Relaxed structures from a DFT study of the etch step (*Si)2(*SiI)SiI + MeOH(g) → (*Si)2(*SiI)Si(OCH3) + HI(g) (MeOH replacing I) on Si(100)-(2×1), with one I on each dimer atom

They can include metastable forms, forms that only their symmetry keeps from distorting, and reference structures, such as a clean host or a free molecule. Many lattices were held, and may come from another functional. Learned potentials proposed many of the starting structures, and made any amorphous part.

A slab (1 C, 20 H, 8 I, 1 O and 56 Si atoms), relaxed in r2SCAN+rVV10 with the first 32 atoms held:
86
Lattice="10.8715 0 0 0 10.8715 0 0 0 30" pbc="T T F"
H 0.806 0.806 6.005
H 6.239 0.804 6
H 1.912 1.912 6.005
H 7.35 1.914 6
H 3.524 3.524 6.005
H 8.957 3.522 6
H 4.63 4.63 6.005
H 10.068 4.632 6
H 0.804 6.239 6
H 6.242 6.242 6.005
H 7.348 7.348 6.005
H 1.914 7.35 6
H 3.522 8.957 6
H 8.959 8.959 6.005
H 4.632 10.068 6
H 10.066 10.066 6.005
Si 0 0 6.928
Si 5.436 0 6.928
Si 2.718 2.718 6.928
Si 8.154 2.718 6.928
Si 0 5.436 6.928
Si 5.436 5.436 6.928
Si 2.718 8.154 6.928
Si 8.154 8.154 6.928
Si 4.077 1.359 8.287
Si 9.513 1.359 8.287
Si 1.359 4.077 8.287
Si 6.795 4.077 8.287
Si 4.077 6.795 8.287
Si 9.513 6.795 8.287
Si 1.359 9.513 8.287
Si 6.795 9.513 8.287
Si 8.132 0.022 9.633
Si 8.176 5.414 9.632
Si 2.696 5.458 9.632
Si 2.74 10.85 9.632
Si 5.459 2.695 9.651
Si 10.848 2.741 9.651
Si 0.023 8.131 9.651
Si 5.413 8.177 9.651
Si 1.368 1.351 10.916
Si 4.069 4.086 10.917
Si 6.803 6.786 10.917
Si 9.504 9.52 10.917
Si 6.807 1.348 11.08
Si 9.5 4.088 11.078
Si 1.372 6.784 11.079
Si 4.065 9.524 11.079
Si 0 -0.001 12.234
Si 2.719 2.716 12.235
Si 5.437 5.436 12.235
Si 8.154 8.152 12.236
Si 5.436 0 12.477
Si 8.153 2.719 12.479
Si -0.001 5.436 12.474
Si 2.719 8.155 12.478
Si 9.61 1.318 13.717
Si 4.037 1.456 13.72
Si 1.401 3.983 13.716
Si 6.698 4.119 13.721
Si 4.176 6.756 13.719
Si 9.472 6.89 13.72
Si 6.836 9.416 13.718
Si 1.262 9.554 13.72
Si 3.168 4.988 14.849
Si 2.272 0.448 14.853
Si 7.705 5.885 14.854
Si 8.601 10.424 14.851
Si 0.572 2.15 14.982
Si 4.868 3.287 14.992
Si 6.006 7.587 14.991
Si 10.301 8.724 14.988
I 7.686 0.46 16.929
I 8.606 4.985 16.942
I 2.252 5.899 16.929
I 3.172 10.424 16.941
I 0.348 2.338 17.432
I 5.063 3.099 17.435
I 5.796 7.782 17.431
I 10.499 8.531 17.432
H 2.557 3.634 19.06
O 2.734 3.781 19.997
H 0.927 4.828 20.181
C 1.495 4.011 20.648
H 0.865 3.112 20.669
H 1.723 4.293 21.677

A slab (1 C, 20 H, 8 I, 1 O and 56 Si atoms), relaxed in r2SCAN+rVV10 with the first 32 atoms held:
86
Lattice="10.8715 0 0 0 10.8715 0 0 0 30" pbc="T T F"
H 0.806 0.806 6.005
H 6.239 0.804 6
H 1.912 1.912 6.005
H 7.35 1.914 6
H 3.524 3.524 6.005
H 8.957 3.522 6
H 4.63 4.63 6.005
H 10.068 4.632 6
H 0.804 6.239 6
H 6.242 6.242 6.005
H 7.348 7.348 6.005
H 1.914 7.35 6
H 3.522 8.957 6
H 8.959 8.959 6.005
H 4.632 10.068 6
H 10.066 10.066 6.005
Si 0 0 6.928
Si 5.436 0 6.928
Si 2.718 2.718 6.928
Si 8.154 2.718 6.928
Si 0 5.436 6.928
Si 5.436 5.436 6.928
Si 2.718 8.154 6.928
Si 8.154 8.154 6.928
Si 4.077 1.359 8.287
Si 9.513 1.359 8.287
Si 1.359 4.077 8.287
Si 6.795 4.077 8.287
Si 4.077 6.795 8.287
Si 9.513 6.795 8.287
Si 1.359 9.513 8.287
Si 6.795 9.513 8.287
Si 8.14 0.02 9.632
Si 8.162 5.42 9.629
Si 2.698 5.461 9.641
Si 0.032 8.128 9.648
Si 2.742 10.838 9.631
Si 5.45 2.703 9.65
Si 10.858 2.739 9.652
Si 5.404 8.178 9.651
Si 1.383 1.342 10.917
Si 4.081 4.104 10.936
Si 6.779 6.781 10.919
Si 9.538 9.534 10.913
Si 6.79 1.341 11.059
Si 9.507 4.104 11.058
Si 1.387 6.802 11.091
Si 4.03 9.488 11.092
Si 2.741 2.706 12.235
Si 8.164 8.156 12.182
Si 5.388 5.489 12.292
Si 0.059 10.847 12.26
Si 8.149 2.727 12.419
Si 5.412 10.845 12.442
Si 0 5.462 12.461
Si 2.701 8.139 12.569
Si 9.579 1.306 13.627
Si 6.802 9.373 13.641
Si 4.043 1.409 13.729
Si 1.362 3.954 13.68
Si 6.726 4.135 13.661
Si 9.474 6.935 13.692
Si 4.098 6.732 13.927
Si 1.267 9.548 13.877
Si 8.515 10.448 14.745
Si 7.737 5.897 14.809
Si 2.251 0.537 14.938
Si 0.474 2.149 14.937
Si 4.971 3.224 14.942
Si 3.181 4.765 14.871
Si 6.043 7.571 15.006
Si 10.2 8.792 15.024
I 2.53 7.954 16.29
O 2.29 4.962 16.434
H 2.024 5.979 16.375
I 7.398 0.619 16.66
I 8.911 5.176 16.836
I 3.233 0.427 17.206
I 5.543 3.558 17.345
I 10.84 2.217 17.358
I 6.017 7.94 17.443
I 10.145 8.766 17.504
C 2.463 4.739 17.876
H 2.674 3.686 18.023
H 3.267 5.375 18.242
H 1.504 5.01 18.316

A slab (1 C, 20 H, 8 I, 1 O and 56 Si atoms), relaxed in r2SCAN+rVV10 with the first 32 atoms held:
86
Lattice="10.8715 0 0 0 10.8715 0 0 0 30" pbc="T T F"
H 0.806 0.806 6.005
H 6.239 0.804 6
H 1.912 1.912 6.005
H 7.35 1.914 6
H 3.524 3.524 6.005
H 8.957 3.522 6
H 4.63 4.63 6.005
H 10.068 4.632 6
H 0.804 6.239 6
H 6.242 6.242 6.005
H 7.348 7.348 6.005
H 1.914 7.35 6
H 3.522 8.957 6
H 8.959 8.959 6.005
H 4.632 10.068 6
H 10.066 10.066 6.005
Si 0 0 6.928
Si 5.436 0 6.928
Si 2.718 2.718 6.928
Si 8.154 2.718 6.928
Si 0 5.436 6.928
Si 5.436 5.436 6.928
Si 2.718 8.154 6.928
Si 8.154 8.154 6.928
Si 4.077 1.359 8.287
Si 9.513 1.359 8.287
Si 1.359 4.077 8.287
Si 6.795 4.077 8.287
Si 4.077 6.795 8.287
Si 9.513 6.795 8.287
Si 1.359 9.513 8.287
Si 6.795 9.513 8.287
Si 8.14 0.021 9.631
Si 5.452 2.702 9.648
Si 8.163 5.42 9.63
Si 2.697 5.462 9.64
Si 0.033 8.128 9.649
Si 2.74 10.839 9.634
Si 10.858 2.738 9.651
Si 5.401 8.178 9.651
Si 1.385 1.349 10.92
Si 4.074 4.096 10.929
Si 6.775 6.78 10.918
Si 9.533 9.532 10.91
Si 6.796 1.344 11.059
Si 9.511 4.105 11.056
Si 1.384 6.799 11.095
Si 4.031 9.49 11.094
Si 2.735 2.716 12.243
Si 8.158 8.157 12.18
Si 5.397 5.463 12.281
Si 0.046 10.859 12.253
Si 8.161 2.729 12.419
Si 5.41 10.855 12.436
Si 0.007 5.45 12.469
Si 2.709 8.129 12.57
Si 9.597 1.326 13.645
Si 6.804 9.389 13.634
Si 4.054 1.428 13.721
Si 1.394 3.979 13.706
Si 6.734 4.123 13.667
Si 9.465 6.926 13.684
Si 1.259 9.562 13.841
Si 4.11 6.68 13.888
Si 8.515 10.469 14.738
Si 7.726 5.895 14.809
Si 2.261 0.534 14.912
Si 4.96 3.254 14.933
Si 0.5 2.17 14.958
Si 3.151 4.791 15.008
Si 6.029 7.577 14.967
Si 10.181 8.796 14.997
H 1.369 6.791 16.018
O 2.389 4.727 16.458
I 2.491 7.882 16.491
I 7.454 0.631 16.683
I 8.856 5.124 16.841
I 3.264 0.274 17.165
I 0.07 2.254 17.39
I 5.458 3.453 17.367
I 5.95 7.945 17.415
I 10.078 8.732 17.482
C 2.499 4.925 17.86
H 3.358 5.547 18.12
H 1.578 5.411 18.199
H 2.592 3.954 18.346

A slab (1 C, 20 H, 8 I, 1 O and 56 Si atoms), relaxed in r2SCAN+rVV10 with the first 32 atoms held:
86
Lattice="10.8715 0 0 0 10.8715 0 0 0 30" pbc="T T F"
H 0.806 0.806 6.005
H 6.239 0.804 6
H 1.912 1.912 6.005
H 7.35 1.914 6
H 3.524 3.524 6.005
H 8.957 3.522 6
H 4.63 4.63 6.005
H 10.068 4.632 6
H 0.804 6.239 6
H 6.242 6.242 6.005
H 7.348 7.348 6.005
H 1.914 7.35 6
H 3.522 8.957 6
H 8.959 8.959 6.005
H 4.632 10.068 6
H 10.066 10.066 6.005
Si 0 0 6.928
Si 5.436 0 6.928
Si 2.718 2.718 6.928
Si 8.154 2.718 6.928
Si 0 5.436 6.928
Si 5.436 5.436 6.928
Si 2.718 8.154 6.928
Si 8.154 8.154 6.928
Si 4.077 1.359 8.287
Si 9.513 1.359 8.287
Si 1.359 4.077 8.287
Si 6.795 4.077 8.287
Si 4.077 6.795 8.287
Si 9.513 6.795 8.287
Si 1.359 9.513 8.287
Si 6.795 9.513 8.287
Si 8.132 0.022 9.632
Si 8.176 5.413 9.633
Si 2.695 5.458 9.632
Si 2.739 10.85 9.633
Si 5.459 2.695 9.651
Si 10.848 2.741 9.651
Si 0.024 8.13 9.651
Si 5.412 8.177 9.651
Si 1.366 1.35 10.918
Si 4.066 4.084 10.916
Si 6.803 6.786 10.916
Si 9.504 9.521 10.915
Si 6.808 1.348 11.079
Si 9.501 4.088 11.08
Si 1.372 6.783 11.079
Si 4.065 9.524 11.079
Si 10.869 0 12.236
Si 2.716 2.719 12.236
Si 5.433 5.435 12.232
Si 8.153 8.154 12.232
Si 5.437 0.001 12.475
Si 8.155 2.717 12.48
Si 0.001 5.435 12.477
Si 2.718 8.154 12.478
Si 9.611 1.319 13.724
Si 4.035 1.454 13.717
Si 1.4 3.981 13.722
Si 6.698 4.121 13.716
Si 4.178 6.757 13.719
Si 9.473 6.892 13.714
Si 6.838 9.418 13.716
Si 1.262 9.554 13.718
Si 7.706 5.888 14.845
Si 2.272 0.445 14.854
Si 3.167 4.991 14.852
Si 8.602 10.423 14.853
Si 0.573 2.147 14.994
Si 4.865 3.289 14.983
Si 6.01 7.589 14.991
Si 10.302 8.722 14.988
I 7.697 0.431 16.947
I 8.621 4.964 16.92
I 2.255 5.878 16.945
I 3.181 10.4 16.93
I 0.372 2.334 17.439
I 5.073 3.069 17.432
I 5.783 7.75 17.429
I 10.503 8.516 17.429
H 4.294 5.506 19.12
H 6.519 5.417 19.801
O 4.488 5.903 19.979
C 5.669 5.3 20.486
H 5.529 4.231 20.695
H 5.905 5.803 21.425

A slab (1 C, 20 H, 8 I, 1 O and 56 Si atoms), relaxed in r2SCAN+rVV10 with the first 32 atoms held:
86
Lattice="10.8715 0 0 0 10.8715 0 0 0 30" pbc="T T F"
H 0.806 0.806 6.005
H 6.239 0.804 6
H 1.912 1.912 6.005
H 7.35 1.914 6
H 3.524 3.524 6.005
H 8.957 3.522 6
H 4.63 4.63 6.005
H 10.068 4.632 6
H 0.804 6.239 6
H 6.242 6.242 6.005
H 7.348 7.348 6.005
H 1.914 7.35 6
H 3.522 8.957 6
H 8.959 8.959 6.005
H 4.632 10.068 6
H 10.066 10.066 6.005
Si 0 0 6.928
Si 5.436 0 6.928
Si 2.718 2.718 6.928
Si 8.154 2.718 6.928
Si 0 5.436 6.928
Si 5.436 5.436 6.928
Si 2.718 8.154 6.928
Si 8.154 8.154 6.928
Si 4.077 1.359 8.287
Si 9.513 1.359 8.287
Si 1.359 4.077 8.287
Si 6.795 4.077 8.287
Si 4.077 6.795 8.287
Si 9.513 6.795 8.287
Si 1.359 9.513 8.287
Si 6.795 9.513 8.287
Si 8.132 0.022 9.632
Si 8.176 5.414 9.633
Si 2.696 5.458 9.631
Si 2.74 10.85 9.633
Si 5.459 2.694 9.651
Si 10.849 2.741 9.651
Si 0.023 8.13 9.651
Si 5.413 8.177 9.651
Si 1.366 1.35 10.918
Si 4.066 4.084 10.915
Si 6.802 6.786 10.916
Si 9.503 9.521 10.916
Si 6.808 1.347 11.079
Si 9.501 4.087 11.079
Si 1.372 6.783 11.079
Si 4.065 9.524 11.079
Si 10.869 -0.001 12.236
Si 2.716 2.718 12.235
Si 5.432 5.436 12.232
Si 8.152 8.155 12.234
Si 5.437 -0.001 12.476
Si 8.155 2.718 12.479
Si 0.001 5.435 12.475
Si 2.72 8.152 12.478
Si 9.61 1.319 13.724
Si 4.038 1.456 13.715
Si 1.401 3.982 13.72
Si 6.696 4.119 13.714
Si 4.177 6.755 13.72
Si 9.473 6.892 13.713
Si 6.836 9.416 13.72
Si 1.263 9.553 13.717
Si 2.274 0.446 14.849
Si 7.704 5.888 14.841
Si 3.166 4.99 14.854
Si 8.601 10.422 14.854
Si 0.574 2.147 14.99
Si 4.866 3.289 14.985
Si 6.006 7.587 14.996
Si 10.302 8.722 14.985
I 7.684 0.435 16.942
I 8.644 4.958 16.904
I 2.257 5.88 16.941
I 3.199 10.399 16.92
I 0.376 2.327 17.439
I 5.073 3.104 17.43
I 5.771 7.722 17.436
I 10.506 8.522 17.43
H 6.763 5.422 19.614
O 4.939 6.014 20.267
C 6.138 5.286 20.498
H 5.951 4.212 20.624
H 4.338 5.846 20.998
H 6.683 5.659 21.375

A slab (1 C, 20 H, 8 I, 1 O and 56 Si atoms), relaxed in r2SCAN+rVV10 with the first 32 atoms held:
86
Lattice="10.8715 0 0 0 10.8715 0 0 0 30" pbc="T T F"
H 0.806 0.806 6.005
H 6.239 0.804 6
H 1.912 1.912 6.005
H 7.35 1.914 6
H 3.524 3.524 6.005
H 8.957 3.522 6
H 4.63 4.63 6.005
H 10.068 4.632 6
H 0.804 6.239 6
H 6.242 6.242 6.005
H 7.348 7.348 6.005
H 1.914 7.35 6
H 3.522 8.957 6
H 8.959 8.959 6.005
H 4.632 10.068 6
H 10.066 10.066 6.005
Si 0 0 6.928
Si 5.436 0 6.928
Si 2.718 2.718 6.928
Si 8.154 2.718 6.928
Si 0 5.436 6.928
Si 5.436 5.436 6.928
Si 2.718 8.154 6.928
Si 8.154 8.154 6.928
Si 4.077 1.359 8.287
Si 9.513 1.359 8.287
Si 1.359 4.077 8.287
Si 6.795 4.077 8.287
Si 4.077 6.795 8.287
Si 9.513 6.795 8.287
Si 1.359 9.513 8.287
Si 6.795 9.513 8.287
Si 8.132 0.022 9.632
Si 8.177 5.413 9.632
Si 2.696 5.457 9.632
Si 2.74 10.85 9.632
Si 5.459 2.694 9.651
Si 10.849 2.741 9.652
Si 0.024 8.13 9.65
Si 5.412 8.177 9.651
Si 1.368 1.35 10.917
Si 4.067 4.084 10.916
Si 6.804 6.785 10.914
Si 9.505 9.521 10.915
Si 6.807 1.347 11.079
Si 9.5 4.087 11.079
Si 1.371 6.784 11.079
Si 4.064 9.524 11.08
Si 2.717 2.717 12.237
Si 5.437 5.434 12.231
Si 8.155 8.153 12.231
Si 0.002 10.87 12.236
Si 5.435 0.001 12.477
Si 8.153 2.716 12.478
Si 0.001 5.436 12.476
Si 2.716 8.155 12.479
Si 9.61 1.317 13.718
Si 4.035 1.455 13.722
Si 1.399 3.981 13.72
Si 6.695 4.115 13.718
Si 4.172 6.75 13.714
Si 9.473 6.893 13.715
Si 6.838 9.416 13.713
Si 1.261 9.553 13.724
Si 7.708 5.881 14.844
Si 2.268 0.449 14.856
Si 3.165 4.987 14.852
Si 8.6 10.425 14.851
Si 0.567 2.151 14.992
Si 4.865 3.286 14.995
Si 6.008 7.581 14.976
Si 10.298 8.724 14.992
I 7.689 0.472 16.926
I 8.606 4.978 16.934
I 2.263 5.906 16.932
I 3.162 10.43 16.951
I 0.367 2.35 17.434
I 5.068 3.102 17.439
I 5.807 7.807 17.423
I 10.489 8.528 17.438
H 6.39 5.405 19.053
O 6.525 5.167 19.979
H 8.031 6.613 20.145
C 7.106 6.282 20.636
H 6.415 7.134 20.694
H 7.346 5.965 21.651

A slab (1 C, 19 H, 7 I, 1 O and 56 Si atoms), relaxed in r2SCAN+rVV10 with the first 32 atoms held:
84
Lattice="10.8715 0 0 0 10.8715 0 0 0 30" pbc="T T F"
H 0.806 0.806 6.005
H 6.239 0.804 6
H 1.912 1.912 6.005
H 7.35 1.914 6
H 3.524 3.524 6.005
H 8.957 3.522 6
H 4.63 4.63 6.005
H 10.068 4.632 6
H 0.804 6.239 6
H 6.242 6.242 6.005
H 7.348 7.348 6.005
H 1.914 7.35 6
H 3.522 8.957 6
H 8.959 8.959 6.005
H 4.632 10.068 6
H 10.066 10.066 6.005
Si 0 0 6.928
Si 5.436 0 6.928
Si 2.718 2.718 6.928
Si 8.154 2.718 6.928
Si 0 5.436 6.928
Si 5.436 5.436 6.928
Si 2.718 8.154 6.928
Si 8.154 8.154 6.928
Si 4.077 1.359 8.287
Si 9.513 1.359 8.287
Si 1.359 4.077 8.287
Si 6.795 4.077 8.287
Si 4.077 6.795 8.287
Si 9.513 6.795 8.287
Si 1.359 9.513 8.287
Si 6.795 9.513 8.287
Si 5.463 2.69 9.631
Si 10.848 2.738 9.637
Si 8.177 5.412 9.648
Si 2.694 5.459 9.646
Si 0.017 8.137 9.636
Si 5.415 8.178 9.636
Si 2.741 10.849 9.648
Si 8.131 0.022 9.652
Si 1.351 1.361 10.917
Si 4.088 4.066 10.903
Si 6.795 6.804 10.916
Si 9.516 9.51 10.93
Si 6.788 1.367 11.084
Si 9.513 4.062 11.08
Si 1.347 6.808 11.072
Si 4.092 9.513 11.08
Si 2.725 2.715 12.22
Si 5.441 5.43 12.216
Si -0.001 0.005 12.252
Si 8.151 8.155 12.251
Si 5.443 0.006 12.493
Si 8.149 2.712 12.494
Si 10.868 5.432 12.46
Si 2.722 8.16 12.461
Si 3.991 1.424 13.726
Si 1.46 4.036 13.682
Si 6.729 4.165 13.723
Si 4.12 6.695 13.678
Si 9.427 6.831 13.72
Si 6.887 9.467 13.749
Si 1.322 9.6 13.721
Si 9.559 1.268 13.751
Si 0.479 2.279 14.857
Si 4.942 3.214 14.893
Si 5.877 7.676 14.854
Si 10.441 8.584 14.878
Si 2.166 0.561 14.972
Si 3.231 4.928 14.983
Si 7.593 5.989 14.97
Si 8.734 10.292 15.004
O 2.795 5.385 16.48
I 5.848 2.308 16.992
I 10.673 3.197 17.025
I 0.452 7.705 16.987
I 4.968 8.372 17.021
I 2.41 0.3 17.407
I 7.853 5.74 17.403
I 8.503 10.535 17.441
C 3.215 4.964 17.771
H 3.023 3.896 17.914
H 4.279 5.171 17.922
H 2.632 5.532 18.5

A slab (1 C, 19 H, 7 I, 1 O and 56 Si atoms), relaxed in r2SCAN+rVV10 with the first 32 atoms held:
84
Lattice="10.8715 0 0 0 10.8715 0 0 0 30" pbc="T T F"
H 0.806 0.806 6.005
H 6.239 0.804 6
H 1.912 1.912 6.005
H 7.35 1.914 6
H 3.524 3.524 6.005
H 8.957 3.522 6
H 4.63 4.63 6.005
H 10.068 4.632 6
H 0.804 6.239 6
H 6.242 6.242 6.005
H 7.348 7.348 6.005
H 1.914 7.35 6
H 3.522 8.957 6
H 8.959 8.959 6.005
H 4.632 10.068 6
H 10.066 10.066 6.005
Si 0 0 6.928
Si 5.436 0 6.928
Si 2.718 2.718 6.928
Si 8.154 2.718 6.928
Si 0 5.436 6.928
Si 5.436 5.436 6.928
Si 2.718 8.154 6.928
Si 8.154 8.154 6.928
Si 4.077 1.359 8.287
Si 9.513 1.359 8.287
Si 1.359 4.077 8.287
Si 6.795 4.077 8.287
Si 4.077 6.795 8.287
Si 9.513 6.795 8.287
Si 1.359 9.513 8.287
Si 6.795 9.513 8.287
Si 8.132 0.021 9.63
Si 10.848 2.741 9.643
Si 8.166 5.417 9.644
Si 2.697 5.458 9.628
Si 5.413 8.176 9.646
Si 2.742 10.847 9.638
Si 5.464 2.695 9.653
Si 0.026 8.131 9.653
Si 1.364 1.356 10.912
Si 4.07 4.089 10.912
Si 6.781 6.788 10.934
Si 9.502 9.523 10.916
Si 6.814 1.343 11.081
Si 9.501 4.077 11.073
Si 1.38 6.782 11.077
Si 4.078 9.517 11.08
Si 10.865 0.013 12.232
Si 2.723 2.721 12.221
Si 8.146 8.16 12.235
Si 5.403 5.441 12.262
Si 8.165 2.706 12.484
Si 0.01 5.418 12.456
Si 2.741 8.142 12.479
Si 5.453 10.861 12.481
Si 4.044 1.453 13.691
Si 1.423 3.987 13.708
Si 6.697 4.109 13.698
Si 9.475 6.87 13.676
Si 1.279 9.556 13.674
Si 9.619 1.313 13.756
Si 4.152 6.747 13.796
Si 6.861 9.426 13.753
Si 2.28 0.443 14.825
Si 7.717 5.865 14.829
Si 10.352 8.671 14.928
Si 8.657 10.391 14.903
Si 0.602 2.164 14.987
Si 4.862 3.287 14.951
Si 3.131 4.973 14.958
Si 6.032 7.579 14.99
O 2.414 5.267 16.388
I 8.594 4.868 16.886
I 3.219 10.358 16.88
I 7.993 0.307 17.122
I 10.761 8.181 17.292
I 0.543 2.48 17.432
I 5.114 2.942 17.381
I 5.902 7.792 17.447
H 2.816 6.961 17.504
C 2.767 5.876 17.621
H 3.723 5.502 17.987
H 1.978 5.625 18.335

A slab (1 C, 19 H, 7 I, 1 O and 56 Si atoms), relaxed in r2SCAN+rVV10 with the first 32 atoms held:
84
Lattice="10.8715 0 0 0 10.8715 0 0 0 30" pbc="T T F"
H 0.806 0.806 6.005
H 6.239 0.804 6
H 1.912 1.912 6.005
H 7.35 1.914 6
H 3.524 3.524 6.005
H 8.957 3.522 6
H 4.63 4.63 6.005
H 10.068 4.632 6
H 0.804 6.239 6
H 6.242 6.242 6.005
H 7.348 7.348 6.005
H 1.914 7.35 6
H 3.522 8.957 6
H 8.959 8.959 6.005
H 4.632 10.068 6
H 10.066 10.066 6.005
Si 0 0 6.928
Si 5.436 0 6.928
Si 2.718 2.718 6.928
Si 8.154 2.718 6.928
Si 0 5.436 6.928
Si 5.436 5.436 6.928
Si 2.718 8.154 6.928
Si 8.154 8.154 6.928
Si 4.077 1.359 8.287
Si 9.513 1.359 8.287
Si 1.359 4.077 8.287
Si 6.795 4.077 8.287
Si 4.077 6.795 8.287
Si 9.513 6.795 8.287
Si 1.359 9.513 8.287
Si 6.795 9.513 8.287
Si 8.132 0.022 9.629
Si 10.849 2.741 9.647
Si 8.179 5.412 9.637
Si 2.695 5.457 9.628
Si 5.413 8.178 9.643
Si 2.736 10.859 9.643
Si 5.458 2.691 9.654
Si 0.023 8.127 9.653
Si 1.366 1.373 10.933
Si 4.062 4.084 10.913
Si 6.799 6.789 10.91
Si 9.501 9.521 10.914
Si 6.812 1.342 11.081
Si 9.507 4.077 11.08
Si 1.373 6.775 11.079
Si 4.075 9.524 11.072
Si 10.866 0.005 12.23
Si 5.436 5.43 12.218
Si 8.141 8.159 12.231
Si 2.709 2.752 12.266
Si 8.164 2.704 12.482
Si 0.011 5.415 12.48
Si 2.738 8.144 12.459
Si 5.448 10.861 12.481
Si 9.601 1.292 13.745
Si 4.046 1.458 13.698
Si 6.7 4.111 13.692
Si 4.174 6.732 13.708
Si 9.47 6.878 13.677
Si 1.283 9.551 13.675
Si 1.404 4.005 13.8
Si 6.84 9.406 13.752
Si 2.29 0.438 14.825
Si 7.713 5.873 14.825
Si 10.35 8.68 14.932
Si 8.63 10.374 14.894
Si 0.573 2.118 14.989
Si 4.864 3.294 14.952
Si 3.183 5.027 14.953
Si 5.996 7.553 14.99
O 2.896 5.745 16.387
I 8.671 4.913 16.872
I 3.284 10.412 16.874
I 7.813 0.204 17.091
I 10.81 8.278 17.304
I 0.351 2.217 17.446
I 5.172 3.054 17.39
H 1.132 5.297 17.376
I 5.693 7.619 17.435
C 2.204 5.382 17.574
H 2.579 4.44 17.976
H 2.373 6.183 18.297

A slab (1 C, 19 H, 7 I, 1 O and 56 Si atoms), relaxed in r2SCAN+rVV10 with the first 32 atoms held:
84
Lattice="10.8715 0 0 0 10.8715 0 0 0 30" pbc="T T F"
H 0.806 0.806 6.006
H 6.239 0.804 6
H 1.912 1.912 6.006
H 7.35 1.914 6
H 3.524 3.524 6.006
H 8.957 3.522 6
H 4.63 4.63 6.006
H 10.068 4.632 6
H 0.804 6.239 6
H 6.242 6.242 6.006
H 7.348 7.348 6.006
H 1.914 7.35 6
H 3.522 8.957 6
H 8.959 8.959 6.006
H 4.632 10.068 6
H 10.066 10.066 6.006
Si 0 0 6.928
Si 5.436 0 6.928
Si 2.718 2.718 6.928
Si 8.154 2.718 6.928
Si 0 5.436 6.928
Si 5.436 5.436 6.928
Si 2.718 8.154 6.928
Si 8.154 8.154 6.928
Si 4.077 1.359 8.287
Si 9.513 1.359 8.287
Si 1.359 4.077 8.287
Si 6.795 4.077 8.287
Si 4.077 6.795 8.287
Si 9.513 6.795 8.287
Si 1.359 9.513 8.287
Si 6.795 9.513 8.287
Si 5.463 2.691 9.632
Si 10.848 2.739 9.637
Si 8.177 5.413 9.648
Si 2.694 5.46 9.647
Si 0.017 8.137 9.637
Si 5.415 8.178 9.637
Si 2.741 10.849 9.649
Si 8.131 0.023 9.652
Si 1.35 1.361 10.918
Si 4.088 4.066 10.903
Si 6.794 6.805 10.916
Si 9.515 9.509 10.931
Si 6.788 1.367 11.085
Si 9.513 4.062 11.081
Si 1.347 6.808 11.072
Si 4.092 9.513 11.081
Si 2.725 2.715 12.22
Si 5.44 5.431 12.217
Si 10.869 0.005 12.252
Si 8.149 8.156 12.252
Si 5.443 0.006 12.493
Si 8.148 2.712 12.495
Si 10.867 5.432 12.461
Si 2.721 8.159 12.462
Si 3.991 1.425 13.725
Si 1.459 4.036 13.683
Si 6.729 4.166 13.724
Si 4.119 6.695 13.68
Si 9.427 6.832 13.72
Si 1.321 9.6 13.721
Si 9.557 1.267 13.753
Si 6.886 9.468 13.752
Si 0.478 2.278 14.856
Si 4.943 3.212 14.894
Si 5.876 7.676 14.858
Si 10.441 8.584 14.878
Si 2.166 0.561 14.97
Si 3.231 4.927 14.985
Si 7.593 5.989 14.97
Si 8.733 10.292 15.007
O 2.801 5.389 16.484
I 5.867 2.296 16.981
I 10.665 3.195 17.023
I 0.456 7.697 16.982
I 4.968 8.363 17.026
I 2.413 0.3 17.404
I 7.85 5.738 17.404
I 8.508 10.526 17.445
C 3.191 4.919 17.767
H 3.009 3.845 17.865
H 4.248 5.133 17.952
H 2.583 5.452 18.503

A slab (1 C, 19 H, 7 I, 1 O and 56 Si atoms), relaxed in r2SCAN+rVV10 with the first 32 atoms held:
84
Lattice="10.8715 0 0 0 10.8715 0 0 0 30" pbc="T T F"
H 0.806 0.806 6.005
H 6.239 0.804 6
H 1.912 1.912 6.005
H 7.35 1.914 6
H 3.524 3.524 6.005
H 8.957 3.522 6
H 4.63 4.63 6.005
H 10.068 4.632 6
H 0.804 6.239 6
H 6.242 6.242 6.005
H 7.348 7.348 6.005
H 1.914 7.35 6
H 3.522 8.957 6
H 8.959 8.959 6.005
H 4.632 10.068 6
H 10.066 10.066 6.005
Si 0 0 6.928
Si 5.436 0 6.928
Si 2.718 2.718 6.928
Si 8.154 2.718 6.928
Si 0 5.436 6.928
Si 5.436 5.436 6.928
Si 2.718 8.154 6.928
Si 8.154 8.154 6.928
Si 4.077 1.359 8.287
Si 9.513 1.359 8.287
Si 1.359 4.077 8.287
Si 6.795 4.077 8.287
Si 4.077 6.795 8.287
Si 9.513 6.795 8.287
Si 1.359 9.513 8.287
Si 6.795 9.513 8.287
Si 8.132 0.021 9.63
Si 10.85 2.74 9.647
Si 8.178 5.412 9.637
Si 2.696 5.456 9.628
Si 5.413 8.178 9.643
Si 2.736 10.859 9.643
Si 5.459 2.69 9.653
Si 0.023 8.127 9.653
Si 1.365 1.372 10.934
Si 4.063 4.082 10.913
Si 6.798 6.789 10.912
Si 9.5 9.521 10.916
Si 6.812 1.342 11.081
Si 9.507 4.076 11.079
Si 1.373 6.776 11.077
Si 4.076 9.525 11.072
Si 10.864 0.005 12.233
Si 5.434 5.428 12.22
Si 8.14 8.159 12.234
Si 2.711 2.749 12.264
Si 8.164 2.703 12.483
Si 0.011 5.415 12.476
Si 2.738 8.145 12.457
Si 5.449 10.862 12.482
Si 9.6 1.293 13.749
Si 4.046 1.457 13.7
Si 6.7 4.11 13.695
Si 4.172 6.732 13.707
Si 9.47 6.875 13.677
Si 1.283 9.55 13.676
Si 1.405 4.005 13.794
Si 6.84 9.408 13.756
Si 2.288 0.438 14.828
Si 7.712 5.875 14.827
Si 10.353 8.676 14.93
Si 8.633 10.372 14.9
Si 0.574 2.122 14.986
Si 4.862 3.295 14.954
Si 3.178 5.03 14.955
Si 5.992 7.554 14.99
O 2.879 5.753 16.383
I 8.662 4.925 16.881
I 3.275 10.418 16.883
I 7.829 0.188 17.106
I 10.82 8.267 17.299
I 0.355 2.243 17.442
I 5.186 3.043 17.387
H 1.16 5.313 17.449
I 5.679 7.617 17.434
C 2.239 5.397 17.6
H 2.629 4.455 17.988
H 2.443 6.199 18.312
